When PtRh₅Mn₆ [Cmmm, orthorhombic] is calculated with DFT (r2SCAN), the DOS(EF) is 0.49 per eV per atom.
We ran DFT (r2SCAN) on Al₂CuIr₂CrTi₂ [P4̄m2, tetragonal] and found that its titanium 3d occupation number per atom is 2.9, its occupied Ti 3d band center relative to the Fermi level is -2.72 eV, its chromium 3d occupation number per atom is 5.1, its occupied Cr 3d band center relative to the Fermi level is -2.64 eV, its iridium 5d occupation number per atom is 8.0 and its occupied Ir 5d band center relative to the Fermi level is -3.79 eV.
We ran DFT (r2SCAN) on ScPdSi [Pnma] and found that its average Bader volume per Sc atom is 10.9 Å^3, its average Bader volume per Pd atom is 20.8 Å^3 and its average Bader volume per Si atom is 17.8 Å^3.
When Cs4PdP2S8 [P-1] is calculated with r²SCAN+rVV10, the elastic constant C24 is -2.4 GPa, the elastic constant C25 is 1.8 GPa, the elastic constant C26 is -1.0 GPa, the elastic constant C34 is -6.6 GPa, the elastic constant C35 is 4.1 GPa and the elastic constant C36 is 0.4 GPa.
We ran DFT (r2SCAN) on AuPtYLa [Amm2, orthorhombic] and found that its width of the photon-energy range with hyperbolic dispersion is 0.00 eV and its ⟨ε2^inter⟩ (800–2500 nm) is 33.
When Mn₄NbMg [F4̄3m, cubic] is calculated with DFT (r2SCAN), the DOS(EF) is 0.58 per eV per atom.
We ran DFT (r2SCAN) on IrNiFeV [Pmmm, orthorhombic] and found that its elastic constant C11 is 316 GPa, its elastic constant C12 is 177 GPa, its elastic constant C13 is 168 GPa, its elastic constant C22 is 364 GPa, its elastic constant C23 is 166 GPa and its elastic constant C33 is 298 GPa.
When GaZn₂RhSr [P4/mmm, tetragonal] is calculated with DFT (r2SCAN), the Zn NQR frequency ν_NQR (highest line) is 12.1 MHz, the Ga-site Vzz is -19.7 ×10²¹ V/m², the quadrupole asymmetry parameter for gallium is 0.00, the absolute value of eQV_zz/h at the gallium nucleus is 81.3 MHz and the Ga NQR frequency ν_NQR (highest line) is 40.6 MHz.
When C₁₂H₁₈Br₄ [Cc, monoclinic] is calculated with r²SCAN+rVV10, the electron density-of-states effective mass is 5.6 mₑ, the NC (300 K) is 3.3e+20 per cm³, the gap to the next-higher conduction band is 0.00 eV, the mh is 12 mₑ, the m*_DOS,h is 13 mₑ and the effective density of states in the valence band at 300 K is 1.2e+21 per cm³.
We ran r²SCAN+rVV10 on SiSeS [P2₁/c, monoclinic] and found that its average Bader volume per Si atom is 7.1 Å^3, its average Bader volume per Se atom is 35.6 Å^3 and its average Bader volume per S atom is 32.3 Å^3.
When ZnTl₂Br₄ [P2₁/m, monoclinic] is calculated with r²SCAN+rVV10, the m*h (2° off [101]) is 0.50 mₑ, the hole effective mass along the b axis is 3.3 mₑ and the m*h (20° off [101̄]) is 4.2 mₑ.
When La₃TeO₉B [P6₃, hexagonal] is calculated with DFT (r2SCAN), the energy above hull (E_hull) is 0.0 meV/atom, the crystal binding energy relative to isolated atoms is 6.24 eV per atom, the mass per unit volume is 5.91 g/cm3 and the formation energy per atom including spin-orbit coupling is -2.962 eV per atom.